{"formula": "CsAs2S3", "sg": "Pmmn", "xc": "DFT-r2SCAN", "density ρ [g/cm^3]": 3.18, "E_compound − E_competing phases [meV/atom]": -2, "atomization energy per atom [eV per atom]": 3.14}